Calculated properties

When the orthorhombic ZrIr2Si(001) surface [Cmcm] (10.3 Å film) is calculated with DFT-r2SCAN, the E_vac − EF is 4.41 eV.
When the tetragonal Ir2Ni(110) surface [I4/mmm] (9.5 Å film) is calculated with DFT-r2SCAN, the average distance from each atom to its closest neighbor is 2.533 angstrom, the film thickness t from the outermost nuclear positions is 7.465 angstrom and the shortest nearest-neighbor distance is 2.514 angstrom.
We ran DFT-PBEsol on the tetragonal MoGaO4(110) surface [I4_1md] (4.6 Å film) and found that its density of electronic states g(E) within roughly 0.2 eV on either side of the Fermi level is 0.281 states/eV per atom, its spin polarisation of the electronic states near the Fermi level is 65.41 % and its maximum local spin moment is 0.467 μ_B.
We ran r²SCAN+SOC on the tetragonal Ta5Nb4Pd(101) surface [P4/mmm] (12.8 Å film) and found that its calculated Eg is 0.00 eV.
We ran DFT-r2SCAN on orthorhombic Ti3Fe2Ru4Si3 [Imm2] and found that its heat of formation is -0.79 eV atom⁻¹.
When InMnF3 [C2/m] is calculated with DFT-PBEsol (remark: not the ground state; doubtful: it relaxed to a cell whose proportions differ from the given one's by over 8%), the calculated Eg is 1.22 eV.
We ran DFT-r2SCAN on rhombohedral Zr3Ag3S8 [R-3m] and found that its unit-cell parameter a is 7.586 angstrom and its c-axis lattice parameter is 18.81 angstrom.
When the orthorhombic Nb2AsP(010) surface [Imm2] (5.1 Å film) is calculated with rMS-RPBEl, the E_vac − EF is 4.37 eV.
When a neutral vacancy on the P sublattice (next to 4 S) in monoclinic LaTl2P2S7 [C2/m] (24-atom cell, from the pure elements) is calculated with PET-OMat-S (machine-learned potential), the defect formation energy is 3.00 eV.
When the orthorhombic La2Cu2O5(010) surface [Pbam] (10.4 Å film) is calculated with PBEsol+DMFT, the calculated Eg is 0.00 eV.
We ran DFT-PBEsol on a (110) film of Sc2HfGa (about 9 Å thick (on the ordered crystal's own axes), with Pb for the outermost Ga) and found that its average distance from each atom to its closest neighbor is 2.919 angstrom, its z_max − z_min of the atomic positions is 7.963 angstrom and its substituent–host nearest-neighbor distance in the film is 2.949 angstrom.
When the monoclinic VPd2NiGe2(001) surface [P2_1/m] (14.4 Å film) is calculated with DFT-PBEsol, the calculated Eg is 0.00 eV.
When Cs substituting for Rb in Rb2VF4 [I4/mmm] (1 in 8) is calculated with DFT-r2SCAN, the substitutional energy is 0.09 eV.
When Cr3Si-type Ti3Pt is calculated with DFT-PBEsol, the incompressibility is 172 GPa.
When monoclinic Nb2MoAl12 [Cm] is calculated with DFT-PBEsol, the volume per atom is 16.5 A^3/atom.
When the rhombohedral TaMo6(11-20) surface [R-3] (11.8 Å film) is calculated with DFT-r2SCAN, the average distance from each atom to its closest neighbor is 2.634 angstrom, the film thickness t from the outermost nuclear positions is 10.66 angstrom and the shortest nearest-neighbor distance is 2.598 angstrom.
When a neutral Ga vacancy (site 2 of 3) in Ba2PdAu3Ga4 [P-4m2] (30-atom cell, from the pure elements) is calculated with DFT-r2SCAN, the defect formation energy is 0.91 eV.
We ran MS1 on tetragonal PbTe2 [I4/mcm] (remark: doubtful: it includes the strain energy of another functional's geometry) and found that its heat of formation is -0.18 eV atom⁻¹.
When Ta replacing Sc in tetragonal Sc2FeRh5B2 [P4/mbm] (1 in 8) is calculated with PBEsol+DMFT, the long-time d-shell moment in the paramagnet (maximum over sites) is 2.890 μ_B and the maximum short-time (τ = 0) d-shell moment is 3.027 μ_B.
We ran HISS+SOC on a (001) film of ZrS2 (about 13 Å thick, with Te for the outermost S) (remark: doubtful: the k-points may have missed a band edge, or a crossing of bands) and found that its calculated direct band gap is 0.492 eV.
When rhombohedral Sc3Pt4In [R-3m] is calculated with DFT-HSE06, the calculated Eg is 0.00 eV.
When the trigonal Sc2C(10-10) surface [P-3m1] (8.5 Å film) is calculated with MS-PBEl, the density of electronic states g(E) within roughly 0.2 eV on either side of the Fermi level is 1.018 states/eV per atom.
We ran optPBE-vdW on Ni replacing Pd in Heusler ScPd2In (1 in 16) and found that its substitutional energy is 0.80 eV.
When a neutral native Te interstitial in trigonal InGeGaTe3 [P3m1] (24-atom cell) is calculated with DFT-PBEsol, the density of electronic states g(E) within roughly 0.4 eV on either side of the Fermi level is 0.365 states/eV per atom.
We ran DFT (LDA) on the cubic NiSbTe(110) surface [P2_13] (8.9 Å film) (remark: doubtful: it includes the strain energy of another functional's geometry) and found that its surface energy σ is 0.85 J/m².
We ran MACE-MPA-0 (machine-learned potential) on YLu2Ni3In3 [Amm2] and found that its transverse wave speed cT in a polycrystalline solid is 2.045 km/s and its θD^el is 251.4 K.
When tetragonal Zr2Si2TeS [P4mm] is calculated with DFT-r2SCAN, the volume per atom is 19.9 A^3/atom.
We ran WC on the orthorhombic FePd5Cu6(001) surface [Immm] (5.7 Å film) (remark: doubtful: it includes the strain energy of another functional's geometry) and found that its surface energy σ is 1.92 J/m².
We ran DFT-HSE06 on the cubic Cs2TlMnCl6(110) surface [Fm-3m] (7.5 Å film) and found that its calculated Eg is 1.52 eV.
When a neutral vacancy on the Sn sublattice (site 1 of 4) in trigonal Sn4S5Te3 [P3m1] (36-atom cell) is calculated with r²SCAN+D3(BJ), the density of electronic states g(E) within roughly 0.4 eV on either side of the Fermi level is 0.282 states/eV per atom.
When Nb replacing Fe (8-fold site) in hexagonal Fe5Si3 [P6_3/mcm] (1 in 20) is calculated with r²SCAN+rVV10 (remark: doubtful: it includes the strain energy of another functional's geometry), the substitutional energy is 1.46 eV.
When a neutral vacancy on the Ca sublattice in tetragonal SrCaRu2Ge2 [P4mm] (24-atom cell) is calculated with N12, the density of electronic states g(E) within roughly 0.4 eV on either side of the Fermi level is 0.586 states/eV per atom.